DFT results

Ta2W2Ir (I4/mmm) was studied in r2SCAN+rVV10, where its enthalpy of formation equals -0.24 eV atom⁻¹.
Li2BaAsP (I4mm) was studied in optB86b-vdW (remark: doubtful: it includes the strain energy of another functional's geometry), where its enthalpy of formation equals -0.91 eV atom⁻¹.
Within RPA@r2SCAN, LiMgHgBi (F-43m) is found to have an enthalpy of formation of -0.35 eV atom⁻¹.
Within DFT-r2SCAN, La3ScS (Pm-3m) is found to have an enthalpy of formation of -0.76 eV atom⁻¹.
Within rVV10, Hf2ZrSnSe8 (P3m1) is found to have an enthalpy of formation of -1.04 eV atom⁻¹.
Li2CdF6 (Fm-3m) was studied in PET-MAD-S 1.6 (machine-learned potential), where its enthalpy of formation equals -1.80 eV atom⁻¹.
Y2ScInN4 (P4/mmm) was studied in DFT-PBEsol, where its enthalpy of formation equals -1.35 eV atom⁻¹.
Within PET-OMat-S (machine-learned potential), Mn2AuGe (P4/mmm) is found to have an enthalpy of formation of 0.02 eV atom⁻¹.
Within DFT-r2SCAN, Tl2GeSeTe (P21/m) is found to have an enthalpy of formation of -0.30 eV atom⁻¹.
Au6BSn2 (Fm-3m) was studied in DFT-HSE06, where its enthalpy of formation equals 0.18 eV atom⁻¹.
Within vdW-DF2, Ta2CSn (R-3m) is found to have an enthalpy of formation of -0.14 eV atom⁻¹.
CsSrAs (P4/nmm) was studied in DFT-r2SCAN, where its enthalpy of formation equals -1.01 eV atom⁻¹.
Mg2ZnS3 (P-3m1) was studied in AM05, where its enthalpy of formation equals -1.20 eV atom⁻¹.
Within DFT-PBEsol, EuAg3Ga (I4mm) is found to have an enthalpy of formation of -0.25 eV atom⁻¹.
Pb3STeSe (Cmcm) was studied in DFT-PBEsol, where its enthalpy of formation equals -0.45 eV atom⁻¹.
Within PET-OMat-S (machine-learned potential), TaRhCu4 (F-43m) is found to have an enthalpy of formation of -0.11 eV atom⁻¹.
Within N12, K2Mg2AsSb (P4mm) is found to have an enthalpy of formation of -0.46 eV atom⁻¹.
Within DFT-r2SCAN, Mg3HgSe4 (Cmmm) is found to have an enthalpy of formation of -1.07 eV atom⁻¹.
Li3PO4 (I-42m) was studied in AM05, where its enthalpy of formation equals -2.46 eV atom⁻¹. Measurements on Li3PO4 (phase not stated) find a formation enthalpy of -2095.8 kJ/mol (298.15 K).
Within rSCAN, ZnAgGaTe3 (Cm) (remark: doubtful: it includes the strain energy of another functional's geometry) is found to have an enthalpy of formation of -0.40 eV atom⁻¹.
Mg3ZnGe2O8 (R-3m) was studied in DFT-HSE06, where its enthalpy of formation equals -2.26 eV atom⁻¹.
Within PET-OMAD-S (machine-learned potential), Zr7Au (P4/mmm) (remark: doubtful: it relaxed to a cell whose proportions differ from the given one's by over 8%) is found to have an enthalpy of formation of -0.14 eV atom⁻¹.
Within r2SCAN+D3(BJ), ScIn3Te6 (R3) (remark: doubtful: it includes the strain energy of another functional's geometry) is found to have an enthalpy of formation of -0.60 eV atom⁻¹.
Within RPA@r2SCAN, Sr2HFCl2 (P-4m2) is found to have an enthalpy of formation of -2.69 eV atom⁻¹.